First-principles data

Bi2TeS2 in R3m, No. 160; DFT-r2SCAN; computed minimum direct energy gap 1.15 eV